Simulation summary

WC-type MoC, (11-20) facet, 7.3 Å thick layer | LDA | density of states within about 0.2 eV of the Fermi energy: 0.479 states/eV per atom
LiFeP (#129), (1 0 0) facet, 9.1 Å thick layer | GGA-PBEsol (remark: doubtful) | density of states within about 0.2 eV of the Fermi energy: 0.686 states/eV per atom
InBi (P4/nmm) | GGA-PBE | density of states within about 0.2 eV of the Fermi energy: 0.281 states/eV per atom | average electron speed at the Fermi level: 6.010 10⁵ m/s
Fe4Ni, (100) surface slab, roughly 12 Å in thickness, a {211} face of the cubic parent, outermost iron substituted with ruthenium | PBE+rVV10L | density of states within about 0.2 eV of the Fermi energy: 1.393 states/eV per atom | spin polarization near the Fermi level: -2.85 % | maximum site-projected spin moment: 2.450 μB